Crystal	Space group	System	Functional	Remark	Result
MnCo2Ga3	P4/mmm	-	DFT (r2SCAN)	-	shear modulus 64 GPa; Young's modulus 164 GPa
tetragonal Ta2Ge(101) surface	I4/mcm, No. 140	-	DFT (r2SCAN)	-	surface energy 2.20 J/m²
GdBiSe3	Pnma	(101) surface, against: GaAs	band alignment (HSE06, as a correction to r²SCAN+rVV10)	-	barrier for electrons from GaAs by HSE06 at the most stable face -0.34 eV; barrier for holes from GaAs by HSE06 at the most stable face 0.82 eV; limiting barrier from GaAs by HSE06 -0.34 eV
tetragonal InGaN2(102) surface	I-42d, No. 122	-	r²SCAN+rVV10	-	ionization energy 5.61 eV
monoclinic BaSc2F8	C2, No. 5	-	hybrid DFT (HSE06)	-	calculated least direct gap 8.89 eV
monoclinic Ho3ONSe2	C2/m, No. 12	-	DFT (r2SCAN)	-	electronic permittivity by r2SCAN 6.00
orthorhombic Ag3PTe4	Pmn21, No. 31	-	DFT (r2SCAN)	-	volume 30.4 Å³ per atom
cubic Pt7Ge	Fm-3m, No. 225	-	DFT-PBEsol	-	formation energy -0.15 eV per atom
tetragonal SrGdBi	I4/mmm, No. 139	-	r²SCAN+rVV10	-	calculated band gap 0.00 eV
monoclinic FeCo6Al3(10-2) surface	P21/m, No. 11	-	RPBE	on (10−2), C next to Co, O to Al, Co and Fe	energy of CO2's fragments side by side in RPBE -1.31 eV
monoclinic Ba3Ca2Si2N6	C2/c, No. 15	-	DFT (r2SCAN)	-	density 4.69 g/cm³; energy above competing phases -35 meV/atom; cohesive energy 4.95 eV/atom
hexagonal HfSe	P-6m2, No. 187	-	DFT (r2SCAN)	-	elongation of the equilibrium shape 1; flatness of the equilibrium shape 1.04; share of the equilibrium shape on its main form of face 50 %; mean surface energy of the equilibrium shape 1.45 J/m²; formation energy of a 5 nm particle -1.115 eV per atom; sphericity of the equilibrium shape 0.98
hexagonal HfTa2GeC2	P63/mmc, No. 194	-	DFT (r2SCAN)	-	shear modulus 97 GPa; Young's modulus 256 GPa
cubic Y4Rh7As6	Im-3m, No. 229	-	DFT (r2SCAN)	-	formation energy -1.10 eV per atom
triclinic MnGe2Se4	P-1, No. 2	-	r²SCAN+rVV10	-	density 4.89 g/cm³; energy above competing phases 61 meV/atom; cohesive energy 3.60 eV/atom
tetragonal Cs2V4O9	I-42d, No. 122	-	DFT (r2SCAN)	-	largest atomic moment 0.65 μB; magnetisation 0.00 T; lead of parallel spins over the best other order -11 meV per magnetic atom